Si diffusion along the Σ5 (310)[001] symmetric tilt grain boundary in bcc Mo
functional: RPBE
remark: the same calculation in r2SCAN missed its lab check
Em of the Si interstitial/interstitialcy along [001]: 1.58 eV
Em of the Si interstitial/interstitialcy along [1-30]: 1.58 eV